Within r2SCAN on HSE06 geometries, W on Si's site in 3C-SiC (F-43m) (3C polytype, charge 0, spin 1, about Td symmetry, nucleus: C with 3 Si at 1.87 Å and 1 W at 2.03 Å, 2.03 Å from the atom with the most spin, mean of 4 alike) is found to have a Voronoi spin population of the atom of 0.052 electrons.
Within PBEsol on HSE06 geometries, Si on Hf's site next to Si on Hf's site in monoclinic HfO2 (P21/c) (charge +1, spin 1/2, about C1 symmetry, nucleus: Si with 5 O at 1.70 to 1.89 Å, part of the defect, 1.75 Å from the atom with the most spin) is found to have a Voronoi spin population of the atom of -0.004 electrons.
The F_O–Ti_Hf center in ordered Hf0.5Zr0.5O2 (Pc, #7) (polar orthorhombic phase, Hf and Zr in alternate (001) planes, charge 0, spin 1/2, on the O site with 2 Hf and 1 Zr at a mean 2.11 Å, about C1 symmetry, nucleus: Ti with 6 O at 2.02 to 2.43 Å and 1 F at 2.15 Å, part of the defect and with the most spin) was studied in r2SCAN on HSE06 geometries, where its Voronoi spin population of the atom equals 0.887 electrons.